At the DFT-r2SCAN level, HfZrTi2N4 (Cmmm, no. 65) shows a computed band gap of 0.00 eV. According to DD-PBE0, Cs2K3NaH4F2 (C2) (+1.5% biaxial strain in the (001) plane) has a computed band gap of 6.06 eV.